- Ce3Te4 (I-43d, cubic): DFT (PBEsol) magnetization M 0.55 Bohr magnetons per atom